## MgHgSn2P4 (I-4)
r2SCAN+rVV10 and r2SCAN results
remark: signs depend on the cell's orientation
piezoelectric stress coefficient e14: 0.14 C/m2
piezoelectric stress coefficient e15: 0.02 C/m2
piezoelectric stress coefficient e31: 0.02 C/m2
piezoelectric stress coefficient e36: 0.08 C/m2

## CdSb2Si (No. 122)
r2SCAN+rVV10 and r2SCAN results
remark: signs depend on the cell's orientation
piezoelectric stress coefficient e14: 0.10 C/m2
piezoelectric stress coefficient e36: -0.13 C/m2

## GaInSSe3Zn (No. 1)
r2SCAN+rVV10 and r2SCAN results
remark: signs depend on the cell's orientation
piezoelectric stress coefficient e21: 0.01 C/m2
piezoelectric stress coefficient e22: 0.03 C/m2
piezoelectric stress coefficient e23: 0.02 C/m2
piezoelectric stress coefficient e24: -0.08 C/m2
piezoelectric stress coefficient e25: 0.17 C/m2
piezoelectric stress coefficient e26: 0.00 C/m2

## Ba6Nb2O11 (No. 1)
DFT (r2SCAN) results
remark: signs depend on the cell's orientation
piezoelectric stress coefficient e21: -0.01 C/m2
piezoelectric stress coefficient e22: 0.18 C/m2
piezoelectric stress coefficient e23: -0.02 C/m2
piezoelectric stress coefficient e24: -0.07 C/m2
piezoelectric stress coefficient e25: 0.00 C/m2
piezoelectric stress coefficient e26: 0.03 C/m2

## Mg2MnN3 (No. 36)
r2SCAN and HSE06 results
remark: signs depend on the cell's orientation
piezoelectric stress coefficient e15: 0.21 C/m2
piezoelectric stress coefficient e24: 0.11 C/m2
piezoelectric stress coefficient e31: 0.74 C/m2
piezoelectric stress coefficient e32: 0.85 C/m2
piezoelectric stress coefficient e33: -2.67 C/m2

## RhSbSe (No. 198)
DFT (r2SCAN) results
remark: signs depend on the cell's orientation
piezoelectric stress coefficient e14: -0.14 C/m2

## BaBe(PO4)F (Cc)
DFT (r2SCAN) results
remark: signs depend on the cell's orientation
piezoelectric stress coefficient e11: 0.62 C/m2
piezoelectric stress coefficient e12: 0.42 C/m2
piezoelectric stress coefficient e13: 0.23 C/m2
piezoelectric stress coefficient e15: -0.04 C/m2
piezoelectric stress coefficient e24: 0.04 C/m2
piezoelectric stress coefficient e26: 0.20 C/m2

## BaO3Sn2 (No. 5)
DFT (r2SCAN) results
remark: signs depend on the cell's orientation
piezoelectric stress coefficient e14: -0.11 C/m2
piezoelectric stress coefficient e16: 0.35 C/m2
piezoelectric stress coefficient e21: 0.27 C/m2
piezoelectric stress coefficient e22: 0.23 C/m2
piezoelectric stress coefficient e23: 0.05 C/m2
piezoelectric stress coefficient e25: -0.27 C/m2

## AsIn3Se2Te (No. 8)
r2SCAN+rVV10 and r2SCAN results
remark: signs depend on the cell's orientation
piezoelectric stress coefficient e31: 0.17 C/m2
piezoelectric stress coefficient e32: -0.01 C/m2
piezoelectric stress coefficient e33: 0.09 C/m2
piezoelectric stress coefficient e35: -0.04 C/m2

## AlNiS2 (No. 24)
r2SCAN+U and HSE06 results
remark: signs depend on the cell's orientation
piezoelectric stress coefficient e14: 0.11 C/m2
piezoelectric stress coefficient e16: -0.18 C/m2
piezoelectric stress coefficient e21: -0.07 C/m2
piezoelectric stress coefficient e22: -0.15 C/m2
piezoelectric stress coefficient e23: 0.02 C/m2
piezoelectric stress coefficient e25: 0.04 C/m2

## Bi3MnO7 (No. 6)
r2SCAN+U and HSE06 results
remark: signs depend on the cell's orientation
piezoelectric stress coefficient e11: 1.56 C/m2
piezoelectric stress coefficient e12: 1.51 C/m2
piezoelectric stress coefficient e13: 0.69 C/m2
piezoelectric stress coefficient e15: 0.35 C/m2
piezoelectric stress coefficient e24: 0.47 C/m2
piezoelectric stress coefficient e26: 0.36 C/m2

## Be4CdTe5 (No. 119)
r2SCAN+rVV10 and r2SCAN results
remark: signs depend on the cell's orientation
piezoelectric stress coefficient e15: 0.07 C/m2
piezoelectric stress coefficient e31: 0.13 C/m2

## Cu3PSe3S (Cm)
DFT (r2SCAN) results
remark: signs depend on the cell's orientation
piezoelectric stress coefficient e11: -0.10 C/m2
piezoelectric stress coefficient e12: -0.02 C/m2
piezoelectric stress coefficient e13: 0.02 C/m2
piezoelectric stress coefficient e15: -0.02 C/m2
piezoelectric stress coefficient e24: 0.12 C/m2
piezoelectric stress coefficient e26: 0.02 C/m2

## CaN2OW (No. 1)
DFT (r2SCAN) results
remark: signs depend on the cell's orientation
piezoelectric stress coefficient e21: -0.44 C/m2
piezoelectric stress coefficient e22: 1.60 C/m2
piezoelectric stress coefficient e23: -0.02 C/m2
piezoelectric stress coefficient e24: -1.94 C/m2
piezoelectric stress coefficient e25: -0.61 C/m2
piezoelectric stress coefficient e26: -0.96 C/m2

## FeMgO8Se2 (No. 119)
r2SCAN+U and HSE06 results
remark: signs depend on the cell's orientation
piezoelectric stress coefficient e15: -0.23 C/m2
piezoelectric stress coefficient e31: -0.07 C/m2

## Al5As3Se3 (No. 25)
DFT (r2SCAN) results
remark: signs depend on the cell's orientation
piezoelectric stress coefficient e15: -0.13 C/m2
piezoelectric stress coefficient e24: -0.17 C/m2
piezoelectric stress coefficient e31: -0.06 C/m2
piezoelectric stress coefficient e32: -0.05 C/m2
piezoelectric stress coefficient e33: -0.01 C/m2

## Mn3Se4V (No. 215)
r2SCAN+U+rVV10 and HSE06 results
remark: signs depend on the cell's orientation
piezoelectric stress coefficient e15: -0.12 C/m2
piezoelectric stress coefficient e22: 0.04 C/m2
piezoelectric stress coefficient e31: -0.02 C/m2
piezoelectric stress coefficient e33: -0.04 C/m2

## O7ReTb3 (No. 38)
r2SCAN and HSE06 results
remark: signs depend on the cell's orientation
piezoelectric stress coefficient e15: 0.15 C/m2
piezoelectric stress coefficient e24: -0.75 C/m2
piezoelectric stress coefficient e31: 0.16 C/m2
piezoelectric stress coefficient e32: -0.52 C/m2
piezoelectric stress coefficient e33: -1.73 C/m2

## F2MgSSr (No. 99)
DFT (r2SCAN) results
remark: signs depend on the cell's orientation
piezoelectric stress coefficient e15: -0.11 C/m2
piezoelectric stress coefficient e31: -0.23 C/m2
piezoelectric stress coefficient e33: 1.14 C/m2

## HfMnO12S3 (No. 161)
r2SCAN+U and HSE06 results
remark: signs depend on the cell's orientation
piezoelectric stress coefficient e15: 0.07 C/m2
piezoelectric stress coefficient e22: 0.11 C/m2
piezoelectric stress coefficient e31: -0.06 C/m2
piezoelectric stress coefficient e33: -0.07 C/m2

## BaAgAuGeS4 (C2)
r2SCAN+rVV10 and r2SCAN results
remark: signs depend on the cell's orientation
piezoelectric stress coefficient e14: 0.13 C/m2
piezoelectric stress coefficient e16: 0.16 C/m2
piezoelectric stress coefficient e21: -0.01 C/m2
piezoelectric stress coefficient e22: -0.09 C/m2
piezoelectric stress coefficient e23: 0.08 C/m2
piezoelectric stress coefficient e25: 0.05 C/m2

## AgGaGeSe4 (No. 82)
r2SCAN+rVV10 and r2SCAN results
remark: signs depend on the cell's orientation
piezoelectric stress coefficient e14: 0.13 C/m2
piezoelectric stress coefficient e15: -0.01 C/m2
piezoelectric stress coefficient e31: 0.04 C/m2
piezoelectric stress coefficient e36: 0.09 C/m2

## GaPTeSe3 (P1)
r2SCAN+rVV10 and r2SCAN results
remark: signs depend on the cell's orientation
piezoelectric stress coefficient e21: 0.17 C/m2
piezoelectric stress coefficient e22: 0.08 C/m2
piezoelectric stress coefficient e23: 0.01 C/m2
piezoelectric stress coefficient e24: 0.03 C/m2
piezoelectric stress coefficient e25: 0.14 C/m2
piezoelectric stress coefficient e26: 0.05 C/m2

## Ga2SeTe3Zn (No. 1)
r2SCAN+rVV10 and r2SCAN results
remark: signs depend on the cell's orientation
piezoelectric stress coefficient e21: -0.01 C/m2
piezoelectric stress coefficient e22: 0.04 C/m2
piezoelectric stress coefficient e23: 0.00 C/m2
piezoelectric stress coefficient e24: 0.01 C/m2
piezoelectric stress coefficient e25: -0.04 C/m2
piezoelectric stress coefficient e26: -0.01 C/m2

## CoCuO6Te (No. 7)
r2SCAN+U and HSE06 results
remark: signs depend on the cell's orientation
piezoelectric stress coefficient e31: 0.14 C/m2
piezoelectric stress coefficient e32: 0.17 C/m2
piezoelectric stress coefficient e33: -0.12 C/m2
piezoelectric stress coefficient e35: -0.05 C/m2

## SnO (tin(II) oxide) (No. 31)
r2SCAN+rVV10 and r2SCAN results
remark: signs depend on the cell's orientation
piezoelectric stress coefficient e15: -0.06 C/m2
piezoelectric stress coefficient e24: 0.25 C/m2
piezoelectric stress coefficient e31: -0.30 C/m2
piezoelectric stress coefficient e32: 0.17 C/m2
piezoelectric stress coefficient e33: -0.73 C/m2

## MgNb3O8 (No. 8)
PBEsol+U results
remark: signs depend on the cell's orientation
piezoelectric stress coefficient e31: 0.02 C/m2
piezoelectric stress coefficient e32: -0.34 C/m2
piezoelectric stress coefficient e33: -0.20 C/m2
piezoelectric stress coefficient e35: -0.12 C/m2

## Cd4Te5Zn (No. 160)
r2SCAN+rVV10 and r2SCAN results
remark: signs depend on the cell's orientation
piezoelectric stress coefficient e15: 0.04 C/m2
piezoelectric stress coefficient e22: 0.03 C/m2
piezoelectric stress coefficient e31: 0.05 C/m2
piezoelectric stress coefficient e33: -0.07 C/m2

## Bi12SnO20 (I23)
DFT (r2SCAN) results
remark: signs depend on the cell's orientation
piezoelectric stress coefficient e14: 0.97 C/m2

## CuAu-ordered AlAs2Ga
DFT (r2SCAN) results
remark: signs depend on the cell's orientation
piezoelectric stress coefficient e15: 0.15 C/m2
piezoelectric stress coefficient e31: 0.14 C/m2

## AsCuSSi (No. 160)
DFT (r2SCAN) results
remark: signs depend on the cell's orientation
piezoelectric stress coefficient e15: -0.06 C/m2
piezoelectric stress coefficient e22: -0.12 C/m2
piezoelectric stress coefficient e31: -0.08 C/m2
piezoelectric stress coefficient e33: 0.05 C/m2

## Sr-åkermanite (distrontium magnesium disilicate)
DFT (r2SCAN) results
remark: signs depend on the cell's orientation
piezoelectric stress coefficient e14: 0.05 C/m2
piezoelectric stress coefficient e36: -0.15 C/m2